Calculated properties

With PBE, we obtain for WGeSi [I4mm, no. 107] a N(E) within ~0.4 eV of E_F of 0.196 states/eV per atom.
Calculations on a neutral copper monovacancy in MgCu4Sn [F-43m, no. 216] (supercell of 24 atoms) with PBEsol yield a N(E) within ~0.4 eV of E_F of 0.292 states/eV per atom.
Calculations on Ta2VC3 [I4/mmm, no. 139] with r2SCAN yield a N(E) within ~0.4 eV of E_F of 0.396 states/eV per atom.
Calculations on Pd substituting for Ir (site 2 of 5) in Ir5Co3Al8 [Amm2] (20% Pd) with LDA yield a N(E) within ~0.4 eV of E_F of 0.366 states/eV per atom.
With RPBE, we obtain for neutral nitrogen on the carbon site in Hf2Zr2CN3 [P-6m2, no. 187] (supercell of 32 atoms) a N(E) within ~0.4 eV of E_F of 0.271 states/eV per atom.
Calculations on TaWS2Se2 [P-6m2, no. 187] with LDA yield a N(E) within ~0.4 eV of E_F of 0.365 states/eV per atom.
Calculations on Cr2MoSi [Ama2, no. 40] with r2SCAN yield a N(E) within ~0.4 eV of E_F of 0.643 states/eV per atom.
With PBE+D3(BJ), we obtain for a neutral tin monovacancy in SnPtSSe3 [P3m1, no. 156] (supercell of 24 atoms) a N(E) within ~0.4 eV of E_F of 0.472 states/eV per atom.